Calculations on an O atom (bonded to 1 In and 2 Ga at 1.83 to 2.24 Å) in amorphous In-Ga-Zn oxide (In:Ga:Zn = 1:2:1) (defect-free, quenched sample 8) with r2SCAN (remark: such values missed their lab check; a learned potential made the glass) yield a ¹⁷O QCC (C_Q) of 5.40 MHz and a η (EFG) of 0.87.
Calculations on an O atom (bonded to 1 Ga and 3 Zn; 3.27 Å from the defect) at an O vacancy holding two H (charge +2; as one H on metal and a hydroxyl; the missing O was bonded to 2 Ga and 1 Zn; nearest metals Ga at 1.9 Å, Ga at 1.9 Å, Ga at 2.9 Å, Zn at 3.0 Å and Zn at 3.3 Å) in amorphous Ga-Zn oxide (Ga:Zn = 1:2) with LAK on r²SCAN geometries (remark: such values missed their lab check; a learned potential made the glass) yield a ¹⁷O QCC (C_Q) of 1.45 MHz.
Calculations on an O atom (bonded to 2 In and 1 Zn; 3.82 Å from the defect) at an O vacancy holding one H (charge -1; as H on metal; the missing O was bonded to 4 In; nearest metals In at 2.0 Å, In at 2.2 Å, In at 2.3 Å, In at 2.4 Å and Zn at 3.3 Å) in amorphous indium zinc oxide with an atomic In:Zn ratio of 5:1 with HSE06 on r²SCAN geometries (remark: such values missed their lab check; a learned potential made the glass; it may ionize in a larger cell; metals trap two of the electrons, and in HSE06 such forms are almost never as stable as charge +1) yield a ¹⁷O QCC (C_Q) of 4.70 MHz.
Calculations on an O atom (bonded to 4 In at 2.08 to 2.43 Å) in In-Ga-Zn oxide (amorphous, 2:3:1 metal atomic ratio) (pristine, quenched model 5) with r2SCAN (remark: such values missed their lab check; a learned potential made the glass) yield a ¹⁷O QCC (C_Q) of 2.81 MHz and a η (EFG) of 0.73.
With r2SCAN, we obtain for an O atom (bonded to 1 In and 3 Zn; 2.98 Å from the defect) at an O vacancy holding two H (charge +2; as one H on metal and a hydroxyl; the missing O was bonded to 1 Ga and 2 Zn; nearest metals Ga at 1.9 Å, Zn at 2.0 Å, Zn at 2.5 Å, Ga at 3.3 Å and Zn at 3.4 Å) in In-Ga-Zn oxide (amorphous, 1:1:2 metal atomic ratio) (remark: such values missed their lab check; a learned potential made the glass; the sign means little, as η is near 1) a ¹⁷O QCC (C_Q) of -2.08 MHz and a η (EFG) of 0.92.
Calculations on an O atom (bonded to 3 In and 1 Zn; 3.89 Å from the defect) at an O vacancy holding one H (charge +1; as H on metal; the missing O was bonded to 1 In and 3 Zn; nearest metals Zn at 2.0 Å, In at 2.2 Å, Zn at 2.3 Å, In at 3.0 Å and Zn at 3.1 Å) in amorphous In-Zn oxide (In:Zn = 1:1) with HSE06 on r²SCAN geometries (remark: such values missed their lab check; a learned potential made the glass; includes a lasting rearrangement of the glass) yield a ¹⁷O QCC (C_Q) of -3.10 MHz.
With LAK on r²SCAN geometries, we obtain for an O atom (bonded to 3 Ga; 2.66 Å from the defect) at an O vacancy (charge 0; the missing O was bonded to 3 Ga; nearest metals Ga at 1.7 Å, Ga at 1.7 Å, Ga at 2.1 Å, Ga at 3.1 Å and Ga at 3.2 Å) in amorphous Ga2O3 (remark: such values missed their lab check; a learned potential made the glass; the sign means little, as η is near 1) a ¹⁷O QCC (C_Q) of 4.50 MHz.
Calculations on an O atom (bonded to 3 In and 1 Zn at 2.03 to 2.34 Å) in In-Ga-Zn oxide (amorphous, 5:1:6 metal atomic ratio) (pristine, quenched model 5) with HSE06 on r²SCAN geometries (remark: such values missed their lab check; a learned potential made the glass) yield a ¹⁷O QCC (C_Q) of -3.54 MHz.
With LAK on r²SCAN geometries, we obtain for an O atom (bonded to 2 Ga and 1 Zn; 3.23 Å from the defect) at an O vacancy (charge 0; the missing O was bonded to 2 Ga and 1 Zn; nearest metals Zn at 1.5 Å, Ga at 1.6 Å, Ga at 2.5 Å, Zn at 3.0 Å and Ga at 3.3 Å) in amorphous gallium zinc oxide with an atomic Ga:Zn ratio of 1:1 (remark: such values missed their lab check; a learned potential made the glass) a ¹⁷O QCC (C_Q) of 5.53 MHz.
Calculations on an O atom (bonded to 1 In and 2 Ga; 3.08 Å from the defect) at an O vacancy (charge +2; the missing O was bonded to 3 Ga; nearest metals Ga at 2.3 Å, Ga at 2.3 Å, Ga at 2.9 Å, Zn at 3.0 Å and Ga at 3.0 Å) in amorphous In-Ga-Zn oxide (In:Ga:Zn = 1:4:1) with r2SCAN (remark: such values missed their lab check; a learned potential made the glass; includes a lasting rearrangement of the glass) yield a ¹⁷O QCC (C_Q) of 5.83 MHz and a η (EFG) of 0.24.
With LAK on r²SCAN geometries, we obtain for an O atom (bonded to 1 In and 3 Zn; 3.82 Å from the defect) at an O vacancy (charge +2; the missing O was bonded to 2 In and 2 Zn; nearest metals Zn at 2.2 Å, Zn at 2.7 Å, In at 2.8 Å, In at 3.0 Å and Zn at 3.1 Å) in amorphous In-Zn oxide (In:Zn = 1:2) (remark: such values missed their lab check; a learned potential made the glass) a ¹⁷O QCC (C_Q) of -1.31 MHz.
With HSE06 on r²SCAN geometries, we obtain for an O atom (bonded to 2 Ga and 1 Zn; 2.89 Å from the defect) at an O vacancy (charge +2; the missing O was bonded to 3 Ga; nearest metals Ga at 2.0 Å, Ga at 2.1 Å, Ga at 2.7 Å, Ga at 2.9 Å and Ga at 3.3 Å) in amorphous gallium zinc oxide with an atomic Ga:Zn ratio of 5:1 (remark: such values missed their lab check; a learned potential made the glass; includes a lasting rearrangement of the glass) a ¹⁷O QCC (C_Q) of 6.25 MHz.
With LAK on r²SCAN geometries, we obtain for an O atom (of a hydroxyl; neighbours Ga at 1.92 Å (which has 4 O), Zn at 1.98 Å (4 O); H at 0.980 Å; 0.98 Å from the defect) at interstitial H (charge -1; as a hydroxyl; nearest metals Zn at 2.4 Å, Ga at 2.4 Å, Ga at 2.6 Å, Ga at 2.8 Å and Zn at 3.1 Å) in In-Ga-Zn oxide (amorphous, 1:3:6 metal atomic ratio) (remark: such values missed their lab check; a learned potential made the glass; metals trap two of the electrons, and in HSE06 such forms are almost never as stable as charge +1) a ¹⁷O QCC (C_Q) of -5.56 MHz and a η (EFG) of 0.77.
Calculations on an O atom (bonded to 1 In, 1 Ga and 1 Zn; 2.54 Å from the defect) at interstitial H (charge +1; as a hydroxyl; nearest metals Zn at 2.5 Å, Zn at 2.5 Å, Ga at 2.5 Å, In at 2.7 Å and In at 3.2 Å) in amorphous In-Ga-Zn oxide (In:Ga:Zn = 2:1:2) with r2SCAN (remark: such values missed their lab check; a learned potential made the glass) yield a ¹⁷O QCC (C_Q) of 6.31 MHz and a η (EFG) of 0.40.
With r2SCAN, we obtain for an O atom (bonded to 2 In and 2 Zn; 3.49 Å from the defect) at an O vacancy (charge 0; the missing O was bonded to 1 In, 1 Ga and 1 Zn; nearest metals Zn at 1.5 Å, Ga at 1.7 Å, In at 2.5 Å, In at 3.1 Å and Ga at 3.4 Å) in In-Ga-Zn oxide (amorphous, 3:2:1 metal atomic ratio) (remark: such values missed their lab check; a learned potential made the glass) a ¹⁷O QCC (C_Q) of 2.52 MHz and a η (EFG) of 0.87.
Calculations on an O atom (bonded to 3 Ga; 3.85 Å from the defect) at an O vacancy (charge 0; the missing O was bonded to 2 Ga and 1 Zn; nearest metals Ga at 1.5 Å, Ga at 1.7 Å, Zn at 2.6 Å, Zn at 3.2 Å and Ga at 3.6 Å) in amorphous Ga-Zn oxide (Ga:Zn = 2:1) with LAK on r²SCAN geometries (remark: such values missed their lab check; a learned potential made the glass) yield a ¹⁷O QCC (C_Q) of 4.95 MHz.
Calculations on an O atom (bonded to 3 Ga; 2.79 Å from the defect) at an O vacancy (charge 0; the missing O was bonded to 3 Ga; nearest metals Ga at 1.5 Å, Ga at 1.6 Å, Ga at 2.6 Å, In at 3.1 Å and Ga at 3.4 Å) in amorphous indium gallium oxide with an atomic In:Ga ratio of 1:2 with r2SCAN (remark: such values missed their lab check; a learned potential made the glass) yield a ¹⁷O QCC (C_Q) of 6.06 MHz and a η (EFG) of 0.26.
Calculations on an O atom (bonded to 2 Ga at 1.80 to 1.82 Å) in amorphous indium gallium oxide with an atomic In:Ga ratio of 1:5 (pristine, quenched model 5) with HSE06 on r²SCAN geometries (remark: such values missed their lab check; a learned potential made the glass) yield a ¹⁷O QCC (C_Q) of -5.19 MHz.
Calculations on an O atom (bonded to 3 In at 2.03 to 2.20 Å) in amorphous In-Zn oxide (In:Zn = 2:1) (defect-free, quenched sample 5) with HSE06 on r²SCAN geometries (remark: such values missed their lab check; a learned potential made the glass) yield a ¹⁷O QCC (C_Q) of 3.89 MHz.
With r2SCAN, we obtain for an O atom (bonded to 1 In and 3 Ga; 2.56 Å from the defect) at an O vacancy holding one H (charge -1; as H on metal; the missing O was bonded to 1 In and 2 Ga; nearest metals Ga at 1.6 Å, Ga at 1.6 Å, In at 2.3 Å, In at 3.4 Å and Ga at 3.6 Å) in amorphous indium gallium oxide with an atomic In:Ga ratio of 1:1 (remark: such values missed their lab check; a learned potential made the glass; metals trap two of the electrons, and in HSE06 such forms are almost never as stable as charge +1; the sign means little, as η is near 1) a ¹⁷O QCC (C_Q) of 3.04 MHz and a η (EFG) of 0.98.
With HSE06 on r²SCAN geometries, we obtain for an O atom (bonded to 4 Zn; 2.93 Å from the defect) at an O vacancy (charge +2; the missing O was bonded to 4 Zn; nearest metals Zn at 2.1 Å, Zn at 2.6 Å, Zn at 2.7 Å, Zn at 2.8 Å and Zn at 3.4 Å) in amorphous gallium zinc oxide with an atomic Ga:Zn ratio of 1:5 (remark: such values missed their lab check; a learned potential made the glass) a ¹⁷O QCC (C_Q) of -2.42 MHz.
With HSE06 on r²SCAN geometries, we obtain for an O atom (bonded to 2 Ga and 1 Zn; 2.81 Å from the defect) at an O vacancy holding two H (charge +2; as one H on metal and a hydroxyl; the missing O was bonded to 1 Ga and 3 Zn; nearest metals Zn at 1.8 Å, Zn at 1.9 Å, Ga at 2.2 Å, Zn at 2.9 Å and Ga at 3.3 Å) in In-Ga-Zn oxide (amorphous, 1:3:2 metal atomic ratio) (remark: such values missed their lab check; a learned potential made the glass) a ¹⁷O QCC (C_Q) of 5.92 MHz.
With HSE06 on r²SCAN geometries, we obtain for an O atom (bonded to 2 Ga and 1 Zn at 1.86 to 1.93 Å) in In-Ga-Zn oxide (amorphous, 2:1:3 metal atomic ratio) (pristine, quenched model 4) (remark: such values missed their lab check; a learned potential made the glass) a ¹⁷O QCC (C_Q) of 5.88 MHz.
Calculations on an O atom (bonded to 4 In at 2.10 to 2.33 Å) in amorphous indium gallium oxide with an atomic In:Ga ratio of 2:1 (pristine, quenched model 3) with HSE06 on r²SCAN geometries (remark: such values missed their lab check; a learned potential made the glass) yield a ¹⁷O QCC (C_Q) of 2.85 MHz.
With HSE06 on r²SCAN geometries, we obtain for an O atom (bonded to 4 In at 2.06 to 2.59 Å) in amorphous In2O3 (pristine, quenched model 5) (remark: such values missed their lab check; a learned potential made the glass) a ¹⁷O QCC (C_Q) of -2.57 MHz.
Calculations on an O atom (neighbours Ga at 1.84 Å (which has 4 O), Zn at 1.93 Å (4 O), Zn at 2.04 Å (4 O); 2.97 Å from the defect) at an O vacancy holding one H (charge -1; as H on metal; the missing O was bonded to 1 Ga and 3 Zn; nearest metals Zn at 1.6 Å, Zn at 1.8 Å, Ga at 1.9 Å, Zn at 2.0 Å and In at 3.4 Å) in amorphous InGaZnO4 with LAK on r²SCAN geometries (remark: such values missed their lab check; a learned potential made the glass; metals trap two of the electrons, and in HSE06 such forms are almost never as stable as charge +1; the sign means little, as η is near 1) yield a ¹⁷O QCC (C_Q) of -3.60 MHz and a η (EFG) of 0.94.
Calculations on an O atom (bonded to 3 In and 1 Zn; 2.87 Å from the defect) at an O vacancy (charge +2; the missing O was bonded to 2 In and 1 Ga; nearest metals Ga at 2.1 Å, In at 2.4 Å, In at 2.4 Å, Zn at 2.9 Å and In at 3.5 Å) in amorphous In-Ga-Zn oxide (In:Ga:Zn = 10:1:1) with r2SCAN (remark: such values missed their lab check; a learned potential made the glass) yield a ¹⁷O QCC (C_Q) of 1.22 MHz and a η (EFG) of 0.56.
Calculations on an O atom (bonded to 3 In and 1 Zn at 2.06 to 2.29 Å) in In-Ga-Zn oxide (amorphous, 4:1:1 metal atomic ratio) (pristine, quenched model 7) with r2SCAN (remark: such values missed their lab check; a learned potential made the glass; the sign means little, as η is near 1) yield a ¹⁷O QCC (C_Q) of -2.58 MHz and a η (EFG) of 0.91.